Computed values

crystal  symmetry  case  functional  remark  result
ordered ZrS1.5Se0.5  Fmm2, orthorhombic  -  rVV10  -  electronic density of states near the Fermi level (within about 0.2 eV) 0.449 states/eV per atom; VRH shear modulus G 27.96 GPa; Young's modulus (Voigt–Reuss–Hill average) 76.27 GPa; Hill-averaged Poisson ratio 0.364; polycrystalline longitudinal elastic wave velocity v_l 5.076 km/s; transverse acoustic velocity v_T in polycrystalline form 2.350 km/s
Ag3Sn  Fm-3m  -  optB88-vdW  -  electronic density of states near the Fermi level (within about 0.2 eV) 0.221 states/eV per atom; mean Fermi velocity ⟨v_F⟩ 11.62 10⁵ m/s
Ta3B4  Immm  -  OFR2  -  electronic density of states near the Fermi level (within about 0.2 eV) 0.264 states/eV per atom
YHfGe  P4/nmm, tetragonal  cell parameters taken from YTiGe  GAM  -  electronic density of states near the Fermi level (within about 0.2 eV) 0.879 states/eV per atom
YFeGa  P4/nmm, tetragonal  -  r²SCAN  -  electronic density of states near the Fermi level (within about 0.2 eV) 0.569 states/eV per atom
Ti6CSe2  C2/m, monoclinic  biaxial ε_∥ = -2.4%, (001) plane  LDA  -  electronic density of states near the Fermi level (within about 0.2 eV) 0.678 states/eV per atom
EuCuBi  P63/mmc, hexagonal  -  PBEsol+SOC  doubtful: the average over energy may be far from the value at the Fermi level itself, and can even change the other way  electronic density of states near the Fermi level (within about 0.2 eV) 1.462 states/eV per atom
FeRh2Al3  P4/mmm, tetragonal  +5.4% [100]/[001] shear strain  OFR2  -  electronic density of states near the Fermi level (within about 0.2 eV) 0.435 states/eV per atom; energy relative to the unstrained structure 15.15 meV atom⁻¹; shear stress σ_s 7.152 GPa
Sc4BP2  I4/mmm  -  SCAN+rVV10  -  electronic density of states near the Fermi level (within about 0.2 eV) 0.568 states/eV per atom
HfRh4In2Si  P4/mmm, tetragonal  biaxial ε_∥ = -1%, (001) plane  r²SCAN-L  -  electronic density of states near the Fermi level (within about 0.2 eV) 0.456 states/eV per atom
CrFe3Se4  P-43m, cubic  -  GGA-PBEsol  doubtful  electronic density of states near the Fermi level (within about 0.2 eV) 1.053 states/eV per atom; spin polarization P close to the Fermi level -69.69 %; highest spin magnetic moment among all atomic sites 2.562 μB
ZrPt3Ge2Si2  Pm  on the lattice of ZrNi3Ge2Si2  AM05  -  electronic density of states near the Fermi level (within about 0.2 eV) 0.413 states/eV per atom
Ni2AuAl4  R-3m  on the lattice of Ni2CuAl4  LDA  -  electronic density of states near the Fermi level (within about 0.2 eV) 0.447 states/eV per atom
copper (Cu)  -  -  r²SCAN  -  electronic density of states near the Fermi level (within about 0.2 eV) 0.283 states/eV per atom; mean Fermi velocity ⟨v_F⟩ 11.50 10⁵ m/s
WAu4  I4/m  -2% uniaxial strain along [100]  LDA  doubtful: the average over energy may be far from the value at the Fermi level itself, and can even change the other way  electronic density of states near the Fermi level (within about 0.2 eV) 0.959 states/eV per atom
In4SeS2  R-3m, rhombohedral  -  mBEEF  doubtful  electronic density of states near the Fermi level (within about 0.2 eV) 0.358 states/eV per atom